DFT results

Compound  Symmetry  Case  Theory  Remark  net magnetization [μ_B/atom]  lab value
BaSrRhNiO6  F-43m, #216  -  DFT (r2SCAN)  -  0.50  -
Gd2ScInO  P4/mmm, #123  -  BEEF-vdW  not the ground state  2.83  -
MnCo4Ga3  R-3m, #166  -1.2% biaxial strain in the (0001) plane  DFT (r2SCAN)  -  0.71  -
MnPt5  Cmmm, #65  +1% biaxial strain in the (010) plane  DFT (PBEsol)  -  0.74  -
Mn2OSe  I-42d  on the lattice of Cd2OSe  DFT (r2SCAN)  -  2.50  -
chromium(II) oxide (CrO)  P42/mmc, #131  -  MS-B86bl  not the ground state  1.71  -
LiSrCuF6  P312, #149  +0.75% uniaxial strain along [1-100]  DFT (PBEsol)  -  0.22  -
iron monoboride (FeB)  Cmcm, #63  +4.5% shear strain between [100] and [001]  rVV10+SOC  -  0.72  unstrained FeB (FeB type, Pnma): saturation moment per atom 0.56 μB (bulk magnetic measurements)